Calculated properties

| crystal | symmetry | system | theory | remark | result |
|---|---|---|---|---|---|
| wurtzite GaN | P63mc | Ca on Ga's site next to Cd on Ga's site, in its lowest form at each charge | HSE06 | the spin is unsure; not checked against measurements | Fermi level above E_V at which the stable charge state changes between +1 and 0, for a hydrostatic volume change of -1.5% 0.111 eV; Fermi level above E_V at which the stable charge state changes between +1 and 0, for a hydrostatic volume change of +1.5% 0.122 eV; CTL (+1/0) referenced to the valence band edge, -2% in-plane biaxial strain on (001) 0.130 eV; ε(+1/0) − E_VBM for the lowest-energy orientation under [100] uniaxial stress at -1% strain 0.122 eV; ε(+1/0) − E_VBM for the lowest-energy orientation under [100] uniaxial stress at +1% strain 0.104 eV |
| monoclinic zirconium(IV) oxide | P2_1/c | substitutional vanadium on the zirconium site, charge 0, spin 1/2, about C1 symmetry, nucleus: Zr with 7 O at 2.07 to 2.28 Å, 3.31 Å from the atom with the most spin | HSE06 | hardly checked against measurements for such a metal; the isotropic part lacks core polarization | ⁹¹Zr anisotropic hyperfine coupling constant b (A∥ = a + 2b) -0.78 MHz |
| C-type yttrium sesquioxide | - | complex of substitutional nitrogen on the oxygen site and substitutional nitrogen on the oxygen site (N_O–N_O), in its lowest form at each charge | HSE06 | the supercell may bias an open shell's anisotropy; not checked against measurements | lowest principal value of the defect elastic dipole, q = +3, Fermi energy at the valence-band maximum (expansion positive) 7.1 eV; intermediate principal component of the defect elastic dipole in charge state +3, Fermi energy at the valence-band maximum, positive for a defect that expands the host 12.4 eV; P_max(q = +3, E_F = E_VBM), largest eigenvalue of the elastic dipole tensor (positive = expansion) 15.9 eV |
| Pd2Si | P-62m | Bi on Si's site, the lowest of the inequivalent sites, rich limits set by the pure elements or spontaneous vacancies, ignoring other compounds | r2SCAN | not checked against measurements | heat of solution of bulk bismuth at the Pd-rich limit -0.40 eV; heat of solution of bulk bismuth at the Si-rich limit 1.68 eV |
| AlAs (aluminium arsenide) | F-43m | Cu on Al's site at the Al core of the 90° Shockley partial, Burgers vector 1/6⟨112⟩, line along ⟨110⟩, glide plane (111), core structure: glide set, with the double-period reconstruction, one defect per 16.1 Å of line | dielectric-dependent r²SCAN hybrid on r²SCAN geometries | the same calculation in r2SCAN missed its lab check in Si; includes the potential of a charged line, which depends on the cell | defect–dislocation interaction energy at E_F = E_g/2 above the VBM, attraction counted as positive, charge +2 at the core and -1 in bulk 1.74 eV |
| HfZrO4 (hafnium zirconate) | Pc | complex of substitutional yttrium on the zirconium site and an oxygen-site vacancy (Y_Zr–V_O), polar orthorhombic phase, Hf and Zr in alternate (001) planes, charge +2, spin 1/2, on the O site with 1 Hf and 2 Zr at a mean 2.11 Å, about C1 symmetry, nucleus: O with 2 Hf at 2.03 to 2.19 Å and 1 Zr at 2.15 Å, 4.97 Å from the atom with the most spin | HSE06 | - | integrated p spin density inside the atomic PAW sphere 0.018 electrons |
| near-interface hydrogen interstitial in a-Al2O3/bixbyite-In2O3(001) | - | 2.3 Å into the bixbyite In2O3 from interface 1, bonded to 1 O at charge +1, bonded to 2 In at charge -1 | HSE06 | one site in one model; one charge is only metastable; its depth differs with its charge; this method missed its lab check; includes rebonding | mass-weighted displacement ΔQ between charge states +1 and -1 14.5 amu^½ Å |
| 4H-carborundum | - | complex of substitutional aluminum on the silicon site and substitutional aluminum on the silicon site (Al_Si–Al_Si), 4H polytype, charge 0, spin 1, on the quasi-cubic site of Si and the quasi-cubic site of Si, about Cs symmetry, nucleus: Si with 4 C at 1.84 to 1.89 Å, 1.84 Å from the atom with the most spin | HSE06 | the ground state is unsure; probably depends on the cell's size; the isotropic part lacks core polarization | A_iso(²⁹Si) 15.3 MHz; ²⁹Si anisotropic HFCC A_aniso (A∥ = A_iso + 2A_aniso) -0.66 MHz |
| α-cristobalite SiO2(101) with 4.9 single silanols per nm² | - | band of the bend of OH bonded to Hf and Si (the lower in wavenumber of 2 such; one mode per cell) at the reacting site before the step Hf-O-H* + TiCl4 → Hf-O-TiCl3* + HCl (earlier: HfCl4 binds at O-H and loses Cl as HCl, then H2O replaces the grafted group's Cl with OH, releasing HCl (three times)), 1.6 nm² cell | PBEsol | not checked against measurements; less sure, as it couples to atoms that were held | I_IR per cell (E ⊥ surface) 21 km/mol |
| gaseous SeHCl | - | name: chlorohydridoselenium | G0W0@ωB97X-D3(BJ)//ωB97X-D3(BJ) | not checked against measurements | electron binding energy of occupied level 6, numbered downward from the highest with degenerate levels taken together 22.2 eV; electron binding energy of occupied level 7, numbered downward from the highest with degenerate levels taken together 26.3 eV |
| rutile titanium(IV) oxide | - | substitutional rhodium on the titanium site (Rh_Ti), net spin 1 μB at charge 0 and 0 μB at charge -1 | HISS | depends on the cell's size; such values missed their lab check | emission bandwidth at 0 K for electron capture by a center of charge 0 0.55 eV |
| rearranged form of fluorinated β-Ga2O3(010), with terminal F and bridging F | - | recoil ejection of O from the surface, kick 50° from the outward normal at a random open azimuth to the O atom, which has 3 O-Ga bonds to the surface and lies 1.75 Å below the highest atom, 1.37 nm² cell at 0 K, one trajectory after a recoil of 12.45 eV | r²SCAN molecular dynamics | - | force pulling the O atom back toward the surface at 82.7 fs 0.13 eV/Å |